compound, case, functional, remark, lower limit of log10 of the uptake rate on Pt(111) over that on HfO2 (250 °C), upper limit of log10 of the uptake rate on Pt(111) over that on HfO2 (250 °C)
clean Pt(111) vs. amorphous HfO2 with 6.7 OH/nm², "initial uptake of MoO2Cl2 after the inhibitor (dimethylamino)trimethylsilane (100 Pa; a full layer wherever it stays), precursor at 10 Pa", transition-state theory on rev-vdW-DF2//r²SCAN+rVV10 (no better than guessing on published processes), "this method missed its lab check on sticking probabilities; first steps on ideal surfaces, not a film's selectivity; one patch of a glass that a learned potential made; the limits are for a further step that takes 1 s or no time; this approach missed its lab check on selectivity; uptake on Pt(111) may be too high", -5.5, 5.0